Calculated properties

1. Ba3ScTi2O9 (P-3m1, trigonal), N_i[0], 30 atoms per supercell: vdW-DF2 average DOS within approximately ±0.4 eV of the Fermi level 0.007 states/eV per atom, total spin moment per cell 1 Bohr magnetons, max. atomic spin moment ms 0.536 Bohr magnetons
2. Ti5GaSb2 (I4/mcm, tetragonal), Ga_Ti[0] (6-fold site), 32 atoms per supercell: HISS average DOS within approximately ±0.4 eV of the Fermi level 0.453 states/eV per atom
3. Au3In3Sn (R-3, rhombohedral), Si_Sn, 1 out of 4: PBEsol average DOS within approximately ±0.4 eV of the Fermi level 0.384 states/eV per atom
4. Sc2MoAl3 (R-3m, rhombohedral), Nb_Sc, 1 out of 16: r²SCAN average DOS within approximately ±0.4 eV of the Fermi level 0.657 states/eV per atom
5. Ca2Rh3NiGa4 (P-4m2, tetragonal): GAM average DOS within approximately ±0.4 eV of the Fermi level 0.407 states/eV per atom
6. Fe3Co7 (P-6m2, hexagonal), Zn_Co (site 1 of 4), dopant: Zn, 14.3%: HSEsol average DOS within approximately ±0.4 eV of the Fermi level 0.433 states/eV per atom, spin polarization near EF -50.33 %, total spin moment per cell 20.04 Bohr magnetons, max. atomic spin moment ms 3.073 Bohr magnetons
7. Mg3PtPd2Zn3 (P-62m, hexagonal): PBEsol average DOS within approximately ±0.4 eV of the Fermi level 0.337 states/eV per atom
8. Hf6InGaN (P3m1, trigonal): mBEEF average DOS within approximately ±0.4 eV of the Fermi level 0.786 states/eV per atom
9. Sr3NbTi2O9 (P-3m1), neutral Ti-on-Sr antisite (site 2 of 2), 30-atom cell: r2SCAN+D3(BJ)-ATM average DOS within approximately ±0.4 eV of the Fermi level 0.239 states/eV per atom
10. D03 triiron aluminide, Pb_Al, dopant: Pb, 25%: r2SCAN+SOC average DOS within approximately ±0.4 eV of the Fermi level 0.730 states/eV per atom, total spin moment per cell 30.47 Bohr magnetons, max. atomic spin moment ms 2.720 Bohr magnetons, largest magnitude of the atomic orbital moment μL 0.074 Bohr magnetons
11. Ti3In (Pm-3m, cubic), In_Ti[0], 32 atoms per supercell: PBEsol average DOS within approximately ±0.4 eV of the Fermi level 1.290 states/eV per atom
12. Heusler Co2FeSi, Ni_Si, 1 out of 8: vdW-DF2 average DOS within approximately ±0.4 eV of the Fermi level 1.000 states/eV per atom, spin polarization near EF -56.99 %, total spin moment per cell 42.39 Bohr magnetons, max. atomic spin moment ms 2.749 Bohr magnetons
13. PdAg2 (Pnma, orthorhombic): r2SCAN+SOC average DOS within approximately ±0.4 eV of the Fermi level 0.319 states/eV per atom
14. ScMnFe4 (F-43m, cubic), Al_Fe, 1 out of 16: r²SCAN average DOS within approximately ±0.4 eV of the Fermi level 0.913 states/eV per atom, spin polarization near EF -58.62 %, total spin moment per cell 48.08 Bohr magnetons, max. atomic spin moment ms 3.824 Bohr magnetons
15. VRh2Ga (P4/mmm, tetragonal), Au_Rh, 1 out of 16: MS-B86bl average DOS within approximately ±0.4 eV of the Fermi level 0.595 states/eV per atom
16. Nb3SnS8 (Cm, monoclinic): rev-vdW-DF2 (remark: doubtful: the average over energy may be far from the value at the Fermi level itself, and can even change the other way) average DOS within approximately ±0.4 eV of the Fermi level 0.615 states/eV per atom
17. ordered Ga0.8Al0.2P0.2Sb0.8 (R3m, rhombohedral), Si_Ga (site 3 of 4), 1 out of 12: HSE06 average DOS within approximately ±0.4 eV of the Fermi level 0.165 states/eV per atom
18. CaMg5Y4 (P4/mmm, tetragonal), Y_Mg[0] (site 2 of 3), 40 atoms per supercell: r²SCAN average DOS within approximately ±0.4 eV of the Fermi level 0.972 states/eV per atom
19. Sr3Zn3Al (P-1, triclinic), Vac_Zn[0] (next to 1 Al and 1 Zn), 28 atoms per supercell: PBEsol average DOS within approximately ±0.4 eV of the Fermi level 0.742 states/eV per atom
20. ZrPtNi3Pd (R3m, rhombohedral): r²SCAN average DOS within approximately ±0.4 eV of the Fermi level 0.946 states/eV per atom, polycrystalline shear modulus in the Voigt-Reuss-Hill approximation 92.66 GPa, VRH Young's modulus 242.7 GPa, Poisson's ratio (Hill) 0.310, aggregate compressional wave velocity VP 5.382 km s⁻¹, polycrystalline shear wave velocity 2.826 km s⁻¹
21. YMnGe (Pnma, orthorhombic): PBEsol average DOS within approximately ±0.4 eV of the Fermi level 0.794 states/eV per atom, max. atomic spin moment ms 3.076 Bohr magnetons
22. HfCrAl6 (P4/mmm, tetragonal), Mo_Cr, 1 out of 4: LAK average DOS within approximately ±0.4 eV of the Fermi level 0.292 states/eV per atom, spin polarization near EF -16.47 %, total spin moment per cell 8.507 Bohr magnetons, max. atomic spin moment ms 3.114 Bohr magnetons
23. Pt9InSn2 (P4/mmm, tetragonal), Al_Pt (site 3 of 4), 1 out of 36: r²SCAN average DOS within approximately ±0.4 eV of the Fermi level 0.332 states/eV per atom
24. NbRhCo4 (F-43m, cubic): HSE06 average DOS within approximately ±0.4 eV of the Fermi level 0.479 states/eV per atom, spin polarization near EF -58.17 %, max. atomic spin moment ms 2.160 Bohr magnetons